First-principles data

TbFe3B2 (space group P6/mmm)
functional: DFT-r2SCAN
remark: 4f moments left out
total magnetic moment per atom: 0.0 μ_B/atom

La2Mo3O12 (space group C2/c), (110) surface
functional: DFT-r2SCAN
surface formation energy: 0.5 J m⁻²

Rb2Au3Pb (space group #51)
functional: DFT-r2SCAN
bulk modulus B: 32 GPa

Mn2CoB2(131) surface (space group #65)
functional: DFT-r2SCAN
work function: 4.2 eV